Simulation summary

SG4 run on WC-type ZrTe, point defect Hf_{Zr}, 1/18 substitution (remark: doubtful: it includes the strain energy of another functional's geometry) finished: substitution energy E_sub = 0.46 eV
DFT (r2SCAN) run on AgF3 (Im-3), Cl substituting for F, 1 in 24 finished: substitution energy E_sub = 1.26 eV
DFT (r2SCAN) run on SrMg2InSn (I4mm), Na substituting for Sr, 1 in 9 finished: substitution energy E_sub = 1.43 eV
DFT (r2SCAN) run on Li₄SrAs₂ (R3̄m), point defect Bi_{As}, 1/14 substitution finished: substitution energy E_sub = 1.01 eV
DFT (LDA) run on orpiment (As2S3) (P21/c), Sb substituting for S (site 1 of 3), 1 in 24 (remark: doubtful: it includes the strain energy of another functional's geometry) finished: substitution energy E_sub = 1.43 eV
DFT (r2SCAN) run on LaYPd₆ (P4/mmm), point defect Ta_{Y}, 1/4 substitution (remark: doubtful) finished: substitution energy E_sub = 1.56 eV
PET-OMat-S (machine-learned potential) run on Cd₄Zn₂S₃Te₃ (P3m1), point defect Hg_{Cd} (site 2 of 4), 1/12 substitution finished: substitution energy E_sub = 0.92 eV
r²SCAN+SOC run on tetragonal YC₂, point defect Hf_{Y}, 1/8 substitution finished: substitution energy E_sub = 1.22 eV
PBEsol+D3(BJ) run on wurtzite-stannite MgCu₂SiS₄, point defect In_{Si}, 1/4 substitution (remark: doubtful: it includes the strain energy of another functional's geometry) finished: substitution energy E_sub = 1.35 eV
DFT (LDA) run on CaNi₄O₈ (R3̄m), point defect Au_{Ni} (site 1 of 2), 1/8 substitution (remark: doubtful: it includes the strain energy of another functional's geometry) finished: substitution energy E_sub = 4.72 eV
DFT-PBEsol run on La₅Ru₃Ga₂ (I2₁3), point defect In_{Ga}, 1/8 substitution finished: substitution energy E_sub = 0.38 eV
DFT (LDA) run on V7Co (Im-3m), Mo substituting for V (next to 8 V), 1 in 28 (remark: doubtful: it includes the strain energy of another functional's geometry) finished: substitution energy E_sub = -0.24 eV
DFT-PBEsol run on Sc2Pt3CuSi4 (P-4m2), Ag substituting for Pt (12-fold site), 1 in 12 finished: substitution energy E_sub = 1.82 eV
DFT (r2SCAN) run on ordered Hg₀.₇₅Zn₀.₂₅S₀.₂₅Te₀.₇₅ (R3m), point defect Li_{Zn}, 1/4 substitution finished: substitution energy E_sub = -0.42 eV
DFT-PBEsol run on SnGe2 (I41/amd), Al substituting for Sn, 1 in 10 finished: substitution energy E_sub = 0.08 eV
hybrid DFT (HSE06) run on SrZn4Si3 (P4/mmm), Zr substituting for Sr, 1 in 4 (remark: doubtful: it includes the strain energy of another functional's geometry) finished: substitution energy E_sub = 2.22 eV